Simulation summary

compound  space group  case  functional  remark  result
Al2Co2RhRuTa2  P-4m2, tetragonal  -  DFT-PBEsol  -  volume 13.7 Å³/atom
Al3CaGe  P1, triclinic  -  DFT (LDA)  -  density of states within about 0.4 eV of the Fermi level 0.424 states/eV per atom
CuLa2LiO2S2  P-4m2, tetragonal  Cd_Cu center, 1 in 4  SG4  -  substitution energy 1.61 eV
AsLa4P3Pd2Pt2  Imm2, orthorhombic  -  DFT-r2SCAN  -  volume 21.5 Å³/atom
Ag3BaIn4  P4/mmm, tetragonal  Rb_Ba center, 1 in 4  WC  doubtful: it includes the strain energy of another functional's geometry  substitution energy 1.61 eV
CuGa2Ru (110)  P4/mmm, tetragonal  8.8 Å film  DFT-PBEsol  -  work function 4.77 eV
AgFeI4  I-4, tetragonal  neutral Vac_Fe center, 30-atom cell  SCAN+rVV10  not the ground state  net spin moment of the cell 19 μB; largest spin moment on one atom 3.656 μB
Au2PtZn  P4mm, tetragonal  Al_Zn center, 1 in 8  DFT-HSE06  -  density of states within about 0.4 eV of the Fermi level 0.251 states/eV per atom
MnFe2Si  Fm-3m  Li substituting for Si, 1 in 8  vdW-DF2  doubtful: it includes the strain energy of another functional's geometry  substitution energy 1.11 eV
CoNi2Pd (110)  P4/mmm, tetragonal  3.6 Å film  DFT-PBEsol  -  surface energy 2.34 J/m2
In3S4  I41/amd, tetragonal  Pb_In center (6-fold site), 1 in 12  PBEsol+D3(BJ)  -  density of states within about 0.4 eV of the Fermi level 0.250 states/eV per atom
AgCu2Ni (11-20)  R3m, rhombohedral  3.9 Å film  DFT-PBEsol  -  density of states within about 0.2 eV of the Fermi level 0.665 states/eV per atom; spin polarisation near the Fermi level -41.77 %; largest spin moment on one atom 0.595 μB
Au2InY2  P4/mbm, tetragonal  -  GAM  -  density of states within about 0.4 eV of the Fermi level 0.646 states/eV per atom
Mn8Co4Si3Ge  P-43m  -  DFT-PBEsol  -  volume 10.8 Å³/atom
Ge3Se5Sn3Te  P1, triclinic  -  DFT-r2SCAN  -  lattice constant a 4.114 Å; lattice constant b 8.717 Å; lattice constant c 9.676 Å
AlBrH6O4  C2/c, monoclinic  Te_Br center, 1 in 4  DFT-PBEsol  -  calculated widest gap near the Fermi level 3.111 eV; calculated gap between filled and empty levels 0.392 eV